Computed values

DFT (PBE) gives calcium zinc cadmium oxide (CaZnCd2O4) [P-42m, No. 111] a density of 5.183 g/cm³, a mean distance to the nearest neighbour of 2.099 Å, a lattice constant a of 5.006 Å, a lattice constant c of 5.041 Å, a mean distance from Cd to its 4 nearest neighbours of 2.222 Å and a mean distance from Ca to its 4 nearest neighbours of 2.240 Å.
PBE+D3(BJ) predicts that InGaSSe [Pm, No. 6] has a mean distance from Ga to its 4 nearest neighbours of 2.469 Å.
DFT (PBE) predicts that neutral H_i in barium palladium fluoride (BaPdF4) [I4/mcm, No. 140] (calculated in a cell of 24 atoms) has a net spin moment of the cell of 1 μB and a largest spin moment on one atom of 0.690 μB.
DFT (PBEsol) gives neutral V_Ga in Heusler LiPd2Ga (pure-element reservoirs, 32-atom supercell) a defect formation energy of 2.43 eV.
HSE06@PBE gives the (11-20) surface of wurtzite AlAs [P63mc] (10.0 Å film) a calculated band gap of 2.21 eV. As measured, bulk AlAs (F-43m) has a band gap of 2.16 eV (298 K).
HSE06 hybrid DFT predicts that a (11-20)-oriented film of Bi (about 12 Å thick, with antimony in place of the outermost bismuth) (remark: doubtful: the step to a band edge, which was taken from another method's bands, may not hold here) has a work function of 4.67 eV.
PET-OMat-S+D3(BJ) (machine-learned potential) predicts that a sheet of Mo2S3Se [Cm] (1 layer) has a cleavage energy of 0.51 J/m2.
r2SCAN meta-GGA gives ordered Si0.5Sn0.5 [Imm2, No. 44] a lattice constant a of 4.203 Å, a lattice constant b of 4.255 Å and a lattice constant c of 18.15 Å.